We ran r²SCAN on the (0 0 1) CoMnGe surface [Pnma] (10.5 Å thick film) and found that its DOS within ~0.2 eV of E$_F$ is 0.471 states/eV per atom, its spin polarisation in the vicinity of the Fermi level is 4.64 % and its largest local magnetic moment (spin contribution) is 3.790 μB.
When IrRh3 [Pm-3m] is calculated with mBEEF, the DOS within ~0.2 eV of E$_F$ is 1.184 states/eV per atom and the mean Fermi velocity ⟨v$_F$⟩ is 5.271 10⁵ m/s.
We ran HSE on the (1 1 0) RuWNbTa surface [F-43m] (4.5 Å thick film) and found that its DOS within ~0.2 eV of E$_F$ is 0.766 states/eV per atom.
We ran r²SCAN on AlLaGe$_2$ [Cmcm] and found that its DOS within ~0.2 eV of E$_F$ is 0.344 states/eV per atom.
When the (10-10) surface of Ba2Pt3Zn6 [P-62m] (6.8 Å film) is calculated with HSE, the DOS within ~0.2 eV of E$_F$ is 0.351 states/eV per atom.
We ran HSE on the (100) surface of Pd2Au2Ag3 [C2/m] (8.8 Å film) and found that its DOS within ~0.2 eV of E$_F$ is 0.172 states/eV per atom.
When the (1 1 0) Zn$_2$AgSc surface [F-43m] (9.0 Å thick film) is calculated with HSE03, the DOS within ~0.2 eV of E$_F$ is 0.383 states/eV per atom.
We ran GGA-PBEsol on RhTa [P4/nmm] and found that its DOS within ~0.2 eV of E$_F$ is 0.858 states/eV per atom.
When a (110)-oriented film of ZnAg$_2$La$_3$ (film thickness ~11 Å, {110}-oriented with respect to the parent cubic axes) is calculated with vdW-DF2, the DOS within ~0.2 eV of E$_F$ is 1.127 states/eV per atom.
When a (100)-oriented film of Ga$_2$Ni$_2$Ca (roughly 8 angstroms thick) is calculated with vdW-DF3-opt2, the DOS within ~0.2 eV of E$_F$ is 0.570 states/eV per atom.
When the (1 1 0) Mg$_3$CaSr$_2$ surface [P4/mmm] (11.5 Å thick film) is calculated with HSEsol, the DOS within ~0.2 eV of E$_F$ is 0.776 states/eV per atom.
When a (100)-oriented film of Rh$_8$Cr (thickness ≈ 8 Å, indexed as {110} in the underlying cubic cell, Ir substituted for the outermost Rh) is calculated with HSE, the DOS within ~0.2 eV of E$_F$ is 0.899 states/eV per atom.
We ran HISS on the (0 1 0) Ga$_2$IrSr$_2$ surface [C2/m] (6.5 Å thick film) and found that its DOS within ~0.2 eV of E$_F$ is 0.364 states/eV per atom.
We ran HSE on the (1 1 0) WNbTa$_4$ surface [P4/mmm] (4.6 Å thick film) (remark: doubtful) and found that its DOS within ~0.2 eV of E$_F$ is 1.007 states/eV per atom.
We ran SCAN+rVV10 on the (110) surface of Pd4CuAl3 [P4/mmm] (10.7 Å film) (remark: doubtful) and found that its DOS within ~0.2 eV of E$_F$ is 0.305 states/eV per atom.
We ran HSE on a (100) film of BaPd2Sb2 (about 7 Å thick, with Cu for the outermost Pd) (remark: doubtful) and found that its DOS within ~0.2 eV of E$_F$ is 0.384 states/eV per atom.